Crystal, Space group, Case, Functional, Remark, γ_surf [J/m^2]
(103) AgHg2InTe4 surface, I-4, -, r2SCAN+rVV10, -, 0.4
(107) ZrMn2Fe6 surface, I4_1/amd, -, r2SCAN meta-GGA, -, 2.0
(01-15) CsRb2TlAt4 surface, R-3m, -, r2SCAN+rVV10, -, 0.2
Sc2S3, Fddd, (013) surface, r2SCAN+rVV10, -, 0.7
(012) RbLi(NO3)2 surface, P2_12_12_1, -, r2SCAN meta-GGA, -, 0.2
(21-30) GaSnSb surface, P6_3mc, -, r2SCAN+rVV10, -, 0.6
(110) Mo4CP2 surface, Pbam, -, r2SCAN meta-GGA, -, 1.8
(111) K2BaCu4F16 surface, P422, -, r2SCAN meta-GGA, perhaps lowered by a distortion, 0.3
MnPdPt, P4/mmm, (001) surface, r2SCAN meta-GGA, -, 1.7
(103) CeMgScN3 surface, Imm2, -, r2SCAN meta-GGA, -, 0.9
(0001) ZnGa2S4 surface, R3m, -, r2SCAN meta-GGA, -, 0.1
MnFeSi2, P21, (210) surface, r2SCAN meta-GGA, -, 1.9
TiV2C, P4/nmm, (001) surface, r2SCAN meta-GGA, -, 2.2
(061) Fe2AlB2 surface, Cmmm, -, GGA-PBEsol, -, 2.3
(001) Mn2Ga3 surface, P4/mmm, -, r2SCAN meta-GGA, -, 1.2
Li5Nb6O18, P1, (2-10) surface, r2SCAN meta-GGA, -, 0.8